Calculated properties

When the complex formed by B on the Al site and Zr on the Al site (B_Al–Zr_Al) in w-AlN (in its lowest form at each charge) is calculated with DD-r²SCAN (remark: not checked against measurements), the relaxation volume (charge 0) is -0.7 Å³, the slope of the formation energy with tensile biaxial strain in the (001) plane (charge 0) is -75 meV/%, the slope of the formation energy with tensile strain under uniaxial stress along [100] (charge 0, minimum over orientations) is -62 meV/% and the slope of the formation energy with tensile strain under uniaxial stress along [100] (charge 0, maximum over orientations) is -9 meV/%.

When the complex formed by Au at a substitutional site and Te at a substitutional site (Au_Si–Te_Si) in diamond cubic Si (in its lowest form at each charge) is calculated with DD-r²SCAN, the relaxation volume (charge -1, Fermi level at the valence band top) is 15.9 Å³, the relaxation volume (charge -1, Fermi level at the conduction band bottom) is 18.6 Å³, the slope of the formation energy with tensile biaxial strain in the (001) plane (charge -1, Fermi level at the valence band top) is -124 meV/%, the slope of the formation energy with tensile strain under uniaxial stress along [110] (charge -1, Fermi level at the valence band top, minimum over orientations) is -64 meV/% and the slope of the formation energy with tensile strain under uniaxial stress along [110] (charge -1, Fermi level at the valence band top, maximum over orientations) is -53 meV/%.

We ran DD-r²SCAN on the complex formed by Be on the Ga site and Be on the Ga site (Be_Ga–Be_Ga) in alpha-GaN (in its lowest form at each charge) (remark: the pair may not be bound; not checked against measurements) and found that its relaxation volume (charge -2, Fermi level at the valence band top) is -12.4 Å³, its relaxation volume (charge -2, Fermi level at the conduction band bottom) is -24.4 Å³, its slope of the formation energy with tensile biaxial strain in the (001) plane (charge -2, Fermi level at the valence band top) is 304 meV/%, its slope of the formation energy with tensile strain under uniaxial stress along [100] (charge -2, Fermi level at the valence band top, minimum over orientations) is 99 meV/% and its slope of the formation energy with tensile strain under uniaxial stress along [100] (charge -2, Fermi level at the valence band top, maximum over orientations) is 104 meV/%.

We ran DD-r²SCAN on B on Si's site next to Sc on Si's site in 4H-SiC [P63mc] (in its lowest form at each charge) (remark: not checked against measurements) and found that its relaxation volume (charge 0) is -0.1 Å³, its slope of the formation energy with tensile biaxial strain in the (001) plane (charge 0) is 19 meV/%, its slope of the formation energy with tensile strain under uniaxial stress along [100] (charge 0, minimum over orientations) is -103 meV/% and its slope of the formation energy with tensile strain under uniaxial stress along [100] (charge 0, maximum over orientations) is 135 meV/%.

We ran r²SCAN on Mg on Ga's site next to a vacancy of P in zinc-blende GaP [F-43m] (in its lowest form at each charge) (remark: not checked against measurements) and found that its relaxation volume (charge -2, Fermi level at the valence band top) is -14.7 Å³, its relaxation volume (charge -2, Fermi level at the conduction band bottom) is -8.6 Å³, its slope of the formation energy with tensile biaxial strain in the (001) plane (charge -2, Fermi level at the valence band top, minimum over orientations) is 22 meV/%, its slope of the formation energy with tensile biaxial strain in the (001) plane (charge -2, Fermi level at the valence band top, maximum over orientations) is 234 meV/%, its slope of the formation energy with tensile strain under uniaxial stress along [110] (charge -2, Fermi level at the valence band top, minimum over orientations) is -24 meV/% and its slope of the formation energy with tensile strain under uniaxial stress along [110] (charge -2, Fermi level at the valence band top, maximum over orientations) is 141 meV/%.

When the complex formed by Ga on the Mg site and a Mg-site vacancy (Ga_Mg–V_Mg) in MgO [#225] (in its lowest form at each charge) is calculated with HSE (remark: not checked against measurements), the relaxation volume (charge +1, Fermi level at the valence band top) is 0.9 Å³ and the relaxation volume (charge +1, Fermi level at the conduction band bottom) is 11.2 Å³.

We ran r²SCAN on the complex formed by In on the Zn site and Na on the Zn site (In_Zn–Na_Zn) in wurtzite ZnO (in its lowest form at each charge) (remark: not checked against measurements) and found that its relaxation volume (charge 0) is 11.6 Å³, its slope of the formation energy with tensile biaxial strain in the (001) plane (charge 0) is -148 meV/%, its slope of the formation energy with tensile strain under uniaxial stress along [100] (charge 0, minimum over orientations) is -40 meV/% and its slope of the formation energy with tensile strain under uniaxial stress along [100] (charge 0, maximum over orientations) is -38 meV/%.

When Sc on Zr's site next to Ta on Zr's site in monoclinic ZrO2 [P21/c] (in its lowest form at each charge) is calculated with r²SCAN (remark: not checked against measurements), the relaxation volume (charge 0) is -4.6 Å³, the slope of the formation energy with tensile biaxial strain in the (001) plane (charge 0) is 94 meV/% and the slope of the formation energy with tensile strain under uniaxial stress along [100] (charge 0) is 23 meV/%.